Compound; System; Functional; Remark; Surface energy (mean of both faces, relative to the crystal and free NH3 and H2O at 0 K) [J/m²]; Energy with respect to the bulk monoclinic (P21/c) phase and isolated NH3 and H2O molecules at 0 K [meV per cation]; Relative energy of the parent bulk polymorph, referenced to bulk monoclinic P21/c [meV per cation]
free-standing Hf0.5Zr0.5O2 slab (parent phase: antipolar orthorhombic Pbca, orientation: (010), cation layers: 6); orientation referred to a 10.0 Å × 5.2 Å × 5.1 Å cell, cation planes alternately Hf and Zr, 2 surface O replaced 1:1 with NH per 51 Å² on each face; LDA on r2SCAN+rVV10 geometries; not checked against measurements; 2.39; 658.4; 26.8